First-principles data

Task: estimate the r2SCAN+rVV10 result for a free-standing (111) slab of polar orthorhombic (Pca21) Hf₀.₅Zr₀.₅O₂ with 5 cation layers (polar axis c, Hf and Zr in alternate planes, with 4 H2O taken up on each face and 1 × (H⁺ taken off on the positive face and H⁺ added on the negative face) per 45 Å² cell) (remark: not checked against measurements; some molecules are loosely bound and turn easily; sensitive to the arrangement of H; the k-mesh can miss a band edge).
Answer: χ (P⁺ surface) 1.74 eV

Task: estimate the one-shot HSE06 on r2SCAN+rVV10 orbitals and geometries result for an unsupported orthorhombic TiO₂(110) film (α-PbO₂ type, Pbcn, 4 cation layers) (indexed on a 4.5 × 5.5 × 4.9 Å cell, with 3 H2O taken up on each face per 35 Å² cell) (remark: not checked against measurements; some molecules are loosely bound and turn easily; sensitive to the arrangement of H; one-shot gaps come out too wide in this compound; the k-mesh can miss a band edge).
Answer: electron affinity referenced to the higher of the slab's two vacuum levels 3.26 eV, E_vac − E_CBM on the side where the vacuum level is lower 2.85 eV and calculated electronic band gap (counting any surface states) 4.78 eV